Simulation summary

a single Cu adatom on Al(111) with Ti in a quarter of its top layer | r2SCAN+rVV10 (remark: the added element's arrangement is assumed) | distance to the nearest Al atom (at the easiest hop's saddle) 2.32 Å | height above the clean surface's outermost atom (at the easiest hop's saddle) 1.60 Å | magnitude of its Hirshfeld spin moment (at the easiest hop's saddle) 0.00 μB